Calculated properties

With HSE06 + Boltzmann transport with a constant mean free path, we obtain for Lu3Ni6Si2 (Im-3m) (at the r2SCAN equilibrium geometry) (remark: the same calculation in r2SCAN missed its lab check) an apparent carrier density from the size of the mean Hall coefficient at 295 K of 0.0928 ×10²² cm⁻³ and a Hall mobility at 295 K per nm of mean free path of 6.45 cm²/(V s).
Calculations on Li2AgSn (F-43m) (r2SCAN structure) with r²SCAN + Boltzmann transport with a constant mean free path (remark: this method missed its lab check) yield an apparent carrier density from the size of the mean Hall coefficient at 295 K of 2.59 ×10²² cm⁻³ and a Hall mobility at 295 K per nm of mean free path of 1.98 cm²/(V s).
With LAK + Boltzmann transport with a constant mean free path, we obtain for β-MgAgSb (P4/nmm) (r2SCAN structure) (remark: the same calculation in r2SCAN missed its lab check) an apparent carrier density from the size of the mean Hall coefficient at 295 K of 0.771 ×10²² cm⁻³ and a Hall mobility at 295 K per nm of mean free path of 1.37 cm²/(V s).
With HSE06 + Boltzmann transport with a constant mean free path, we obtain for LuIr3B2 (P6/mmm) (at the r2SCAN equilibrium geometry) (remark: the same calculation in r2SCAN missed its lab check; the mean Hall coefficient's sign depends on the scattering that is assumed; so anisotropic that a polycrystal's value can lie far from the mean) an apparent carrier density from the size of the mean Hall coefficient at 295 K of 7.50 ×10²² cm⁻³ and a Hall mobility at 295 K per nm of mean free path of 0.440 cm²/(V s).
Calculations on Zr5Pb3Si (P63/mcm) (at the r2SCAN equilibrium geometry) with r²SCAN + SOC + Boltzmann transport with a constant mean free path (remark: the same calculation in r2SCAN missed its lab check; the mean Hall coefficient's sign depends on the scattering that is assumed) yield an apparent carrier density from the size of the mean Hall coefficient at 295 K of 3.84 ×10²² cm⁻³ and a Hall mobility at 295 K per nm of mean free path of 0.668 cm²/(V s).
With PBEsol + Boltzmann transport with a constant mean free path, we obtain for V2H (I41/amd) (r2SCAN structure) (remark: the same calculation in r2SCAN missed its lab check) an apparent carrier density from the size of the mean Hall coefficient at 295 K of 3.94 ×10²² cm⁻³ and a Hall mobility at 295 K per nm of mean free path of 2.08 cm²/(V s).
Calculations on LuPtAs (P63/mmc) (at the r2SCAN equilibrium geometry) with PBEsol + Boltzmann transport with a constant mean free path (remark: the same calculation in r2SCAN missed its lab check; so anisotropic that a polycrystal's value can lie far from the mean) yield an apparent carrier density from the size of the mean Hall coefficient at 295 K of 1.17 ×10²² cm⁻³ and a Hall mobility at 295 K per nm of mean free path of 1.96 cm²/(V s).
Calculations on HfOsSi (Ima2) (r²SCAN geometry, c < a < b setting) with HSE06 + Boltzmann transport with a constant mean free path (remark: the same calculation in r2SCAN missed its lab check; so anisotropic that a polycrystal's value can lie far from the mean) yield an apparent carrier density from the size of the mean Hall coefficient at 295 K of 1.22 ×10²² cm⁻³ and a Hall mobility at 295 K per nm of mean free path of 1.39 cm²/(V s).